Formula	System	Method	Remark	Result
SiO2 on Si0.75Ge0.25(001) strained to Si	Si dangling bond (backed by two Si and one Ge, a centre of the Pb family) near the interface, 0.9 Å into the Si0.75Ge0.25 from interface 1, total charge 0, reaction: Si-H → H in one of that atom's back bonds	HSE06	one path at one site in one model; this method missed its lab check	barrier for the forward reaction 1.76 eV; reverse barrier 0.09 eV; energy of reaction (final minus initial state) 1.67 eV
Si_2O≡Si dangling bond near the interface in Si(001)/SiO<sub>2</sub>/HfO<sub>2</sub>	0.6 Å into the Si from interface 1, the upper (001) face of Si against SiO2, total charge 0, reaction: Si-H + H′2 → Si-H′ + HH′	HISS	one path at one site in one model; more than one step, with one saddle converged; the same calculation in HSE06 missed its lab check	barrier for the forward reaction 1.97 eV; reverse barrier 2.40 eV
N DB with two Al back bonds and one Ga back bond near the SiO<sub>2</sub>/Al<sub>0.25</sub>Ga<sub>0.75</sub>N interfaces on the polar faces	0.8 Å into the Al0.25Ga0.75N from interface 2, the N face, (000-1), of Al0.25Ga0.75N against SiO2, total charge 0, reaction: N• + H2 → N-H + H	LC-ωPBE	one path at one site in one model; not checked against measurements	barrier for the forward reaction 0.15 eV; reverse barrier 0.81 eV; energy of reaction (final minus initial state) -0.66 eV
V_O near the orthorhombic Hf<sub>0.5</sub>Zr<sub>0.5</sub>O<sub>2</sub>(100)/amorphous Al<sub>2</sub>O<sub>3</sub> interface	0.7 Å into the amorphous Al2O3 from interface 1, total charge +1, reaction: H in the O vacancy → the vacancy + H on a nearby anion	HSE06	one path at one site in one model; not checked against measurements	barrier for the forward reaction 3.52 eV; reverse barrier 0.37 eV; energy of reaction (final minus initial state) 3.15 eV
Si• with Ge, O and Si back bonds near the interface of HfO<sub>2</sub>/SiO<sub>2</sub> on Si<sub>0.75</sub>Ge<sub>0.25</sub>(001) coherently strained to Si	0.6 Å into the Si0.75Ge0.25 from interface 1, the upper (001) face of Si0.75Ge0.25 against SiO2, total charge +1, reaction: Si-H + H in a bond of the channel → bare Si + H2	HISS	one path at one site in one model; the same calculation in HSE06 missed its lab check	barrier for the forward reaction 0.98 eV; reverse barrier 0.81 eV; energy of reaction (final minus initial state) 0.17 eV
regular Si–O bond near the interface between amorphous InGaZnO<sub>4</sub> and amorphous SiO<sub>2</sub> on top of it	0.1 Å into the amorphous InGaZnO4 from interface 2, total charge 0, reaction: Si-O + HF → Si-F + H-O	HISS	one path at one site in one model; may include a change elsewhere in the stack; not checked against measurements	barrier for the forward reaction 1.41 eV; reverse barrier 1.15 eV; energy of reaction (final minus initial state) 0.26 eV
threefold-coordinated Si atom bonded to two N and one O, close to the Si<sub>2</sub>N<sub>2</sub>O/Si(001) interface	3.4 Å into the amorphous Si2N2O from interface 2, total charge 0, reaction: Si-H + H2O → Si-OH + H2	HSE06	one path at one site in one model; not checked against measurements	barrier for the forward reaction 1.89 eV; reverse barrier 2.33 eV; energy of reaction (final minus initial state) -0.44 eV
SiO<sub>2</sub> on Si(001), model 2	Si dangling bond (backed by three Si, a model of the Pb1 centre) near the interface, 1.1 Å into the Si from interface 2, total charge 0, reaction: Si• + H2 → Si-H + H	r2SCAN	one path at one site in one model; the released atom ends up bonded, not free; the same calculation in HSE06 missed its lab check	barrier for the forward reaction 0.98 eV; reverse barrier 0.61 eV; energy of reaction (final minus initial state) 0.37 eV
near-interfacial V_O in an amorphous HfO<sub>2</sub>/Al<sub>2</sub>O<sub>3</sub> bilayer, both layers amorphous	0.1 Å into the amorphous Al2O3 from interface 1, total charge +1, reaction: H in the O vacancy → the vacancy + H on a nearby anion	HISS	one path at one site in one model; not checked against measurements	barrier for the forward reaction 2.28 eV; reverse barrier 0.18 eV; energy of reaction (final minus initial state) 2.10 eV
an O vacancy near the interface of amorphous HfO2 on amorphous InGaZn4O7	0.9 Å into the amorphous InGaZn4O7 from interface 2, total charge +2, reaction: H in the O vacancy + H on a nearby anion → the vacancy + H2	HISS	one path at one site in one model; the H2 is bound to the site; an end point may not be fully relaxed; more than one step, with one saddle converged; the path dips below its start; no saddle lies above both ends; not checked against measurements	barrier for the forward reaction 2.26 eV
three-Ga-backed N dangling-bond trap near Si<sub>3</sub>N<sub>4</sub> on polar-face GaN	1.0 Å into the GaN from interface 2, the N face, (000-1), of GaN against Si3N4, total charge 0, reaction: among the atoms of N• + H2, a step that breaks N-Si and forms N-H and Si-N	r2SCAN	one path at one site in one model; a more direct path may be much lower; not checked against measurements	barrier for the forward reaction 1.07 eV
C DB with three Si nearest neighbours near the interface of SiO<sub>2</sub>/4H-SiC, polar faces	0.8 Å into the 4H-SiC from interface 2, the C face, (000-1), of 4H-SiC against SiO2, total charge 0, reaction: C-H + H′2 → C-H′ + HH′	RPBE	one path at one site in one model; the same calculation in HSE06 missed its lab check	barrier for the forward reaction 3.52 eV; reverse barrier 3.52 eV; energy of reaction (final minus initial state) 0.00 eV
an O vacancy near the interface of amorphous Al2O3 on amorphous InGaZn4O7	0.2 Å into the amorphous InGaZn4O7 from interface 2, total charge 0, reaction: the O vacancy + H2 → 2 H on its cations	r2SCAN+rVV10	one path at one site in one model; not checked against measurements	barrier for the forward reaction 0.85 eV; reverse barrier 1.05 eV; energy of reaction (final minus initial state) -0.20 eV
regular O atom near the a-Al<sub>2</sub>O<sub>3</sub>/a-InGa<sub>3</sub>Zn<sub>2</sub>O<sub>8</sub> interface	1.2 Å into the amorphous Al2O3 from interface 1, total charge +1, reaction: O-H → H on another O, sought towards the channel's middle	HISS	one path at one site in one model; the reactants have a lower arrangement; not checked against measurements	barrier for the forward reaction 0.42 eV
an As dangling bond (backed by one Al, one Ga and one In) near the interface of Al2O3 on As-terminated In0.5Ga0.5As(001)	1.0 Å into the In0.5Ga0.5As from interface 2, the lower As-terminated (001) face of In0.5Ga0.5As against Al2O3, total charge 0, reaction: As• + H2 → As-H + H	r2SCAN	one path at one site in one model; the released atom ends up bonded, not free; not checked against measurements	barrier for the forward reaction 0.77 eV
a regular Si-Si bond near the interface of Si4O5N2 on Si(001)	1.0 Å into the Si from interface 1, total charge 0, reaction: Si-Si + HF → Si-F + H-Si	r2SCAN	one path at one site in one model; not checked against measurements	barrier for the forward reaction 1.32 eV; reverse barrier 1.88 eV; energy of reaction (final minus initial state) -0.56 eV
regular Hf–O bond near the interface between amorphous In<sub>2</sub>O<sub>3</sub> and amorphous HfO<sub>2</sub> on top of it	2.0 Å into the amorphous HfO2 from interface 1, total charge 0, reaction: among the atoms of Hf-O + HF, a step that breaks In-O, In-O, In-O, In-O, In-O, Hf-O, Hf-O, Hf-F, Hf-O, Hf-O and Hf-F and forms In-O, In-O, In-O, In-O, Hf-O, Hf-O, Hf-F, Hf-F, Hf-O and Hf-O	r2SCAN	one path at one site in one model; a more direct path may be much lower; may include a change elsewhere in the stack; not checked against measurements	barrier for the forward reaction 1.42 eV; reverse barrier 0.84 eV
missing N atom near the interface of a Si<sub>3</sub>N<sub>4</sub> film on Si(001)	0.3 Å into the amorphous Si3N4 from interface 1, total charge +1, reaction: among the atoms of the N vacancy + H2, a step that breaks H-H and forms Si-H, Si-N and Si-H	r2SCAN	one path at one site in one model; a more direct path may be much lower; not checked against measurements	barrier for the forward reaction 0.09 eV; reverse barrier 2.30 eV
O-vacancy defect close to the Al<sub>2</sub>O<sub>3</sub>-on-GaAs(001) interface (GaAs termination: As)	1.8 Å into the amorphous Al2O3 from interface 1, the upper As-terminated (001) face of GaAs against Al2O3, total charge +1, reaction: H in the O vacancy → the vacancy + H on a nearby anion	r2SCAN	one path at one site in one model; not checked against measurements	barrier for the forward reaction 2.01 eV; reverse barrier 0.81 eV; energy of reaction (final minus initial state) 1.19 eV
regular Hf–O bond near the interface between amorphous InGaZnO<sub>4</sub> and amorphous HfO<sub>2</sub> on top of it	2.3 Å into the amorphous HfO2 from interface 1, total charge 0, reaction: Hf-O + H2 → Hf-H + H-O	r2SCAN	one path at one site in one model; not checked against measurements	barrier for the forward reaction 0.37 eV; reverse barrier 0.35 eV; energy of reaction (final minus initial state) 0.02 eV
near-interface C dangling bond backed by three Si, Al<sub>2</sub>O<sub>3</sub> on 4H-SiC(0001)	1.0 Å into the 4H-SiC from interface 2, the C face, (000-1), of 4H-SiC against Al2O3, total charge +1, reaction: among the atoms of C-H + H on an anion, a step that breaks C-H, O-Al and O-H and forms C-H, O-H and Al-O	r2SCAN	one path at one site in one model; a more direct path may be much lower; not checked against measurements	barrier for the forward reaction 1.61 eV; reverse barrier 1.13 eV
N DB with three Ga back bonds near the SiO<sub>2</sub>/(1-100) GaN interface	0.7 Å into the GaN from interface 2, total charge 0, reaction: N• + H2 → N-H + H	LC-ωPBE	one path at one site in one model; not checked against measurements	barrier for the forward reaction 0.30 eV; reverse barrier 0.83 eV; energy of reaction (final minus initial state) -0.53 eV
a Ge dangling bond (backed by two Ge and one Si) near the interface of SiO2 on relaxed Si0.25Ge0.75(001)	0.5 Å into the Si0.25Ge0.75 from interface 2, total charge +1, reaction: Ge-H + H in a bond of the channel → bare Ge + H2	HSE06	one path at one site in one model; this method missed its lab check	barrier for the forward reaction 1.42 eV; reverse barrier 0.73 eV; energy of reaction (final minus initial state) 0.69 eV
a Ge dangling bond (backed by three Ge) near the interface of nitrided GeO2 on Ge(001)	0.9 Å into the Ge from interface 2, total charge 0, reaction: Ge• + H2 → Ge-H + H	HSE06	one path at one site in one model; the released atom ends up bonded, not free; not checked against measurements	barrier for the forward reaction 1.64 eV; reverse barrier 0.79 eV; energy of reaction (final minus initial state) 0.85 eV
near-interfacial V_O in an amorphous HfO<sub>2</sub>/InGa<sub>3</sub>Zn<sub>2</sub>O<sub>8</sub> bilayer, both layers amorphous	5.5 Å into the amorphous HfO2 from interface 2, total charge 0, reaction: the O vacancy + H2 → 2 H on its cations	RPBE	one path at one site in one model; the start was held apart, and is no minimum; the H2 is bound to the site; may include a change elsewhere in the stack; more than one step, with one saddle converged; a lower spin state wasn't relaxed; not checked against measurements	barrier for the forward reaction 0.18 eV
Ge dangling bond back-bonded to three Ge atoms near the HfO<sub>2</sub>/Ge(001) interface	0.7 Å into the Ge from interface 2, the lower (001) face of Ge against HfO2, total charge +1, reaction: Ge-H + H in a bond of the channel → bare Ge + H2	HSE06	one path at one site in one model; an end point may not be fully relaxed; may include a change elsewhere in the stack; more than one step, with one saddle converged; the reactants have a lower arrangement; not checked against measurements	barrier for the forward reaction 0.81 eV
an N dangling bond (backed by two Ga and one Al) near the interface of Al2O3 on Al0.25Ga0.75N(0001)	1.1 Å into the Al0.25Ga0.75N from interface 2, the N face, (000-1), of Al0.25Ga0.75N against Al2O3, total charge 0, reaction: N• + H2 → N-H + H	HISS	one path at one site in one model; the start was held apart, and is no minimum; a doubtful saddle; no saddle lies above both ends; not checked against measurements	barrier for the forward reaction 0.00 eV
a regular In-O bond near the interface of amorphous Al2O3 on amorphous In3GaZn2O8	1.7 Å into the amorphous In3GaZn2O8 from interface 1, total charge 0, reaction: In-O + H2 → In-H + H-O	r2SCAN+rVV10	one path at one site in one model; may include a change elsewhere in the stack; not checked against measurements	barrier for the forward reaction 0.52 eV
a regular O atom near the interface of amorphous HfO2 on amorphous In3GaZn2O8	2.0 Å into the amorphous HfO2 from interface 1, total charge +1, reaction: O-H → H on another O, sought towards the channel's middle	HISS	one path at one site in one model; a higher saddle may be missing; more than one step, with one saddle converged; not checked against measurements	barrier for the forward reaction 1.19 eV